ScPtNiSn [F-43m], (110) surface, 6.8 Å film; HSE06; electron work function 3.92 eV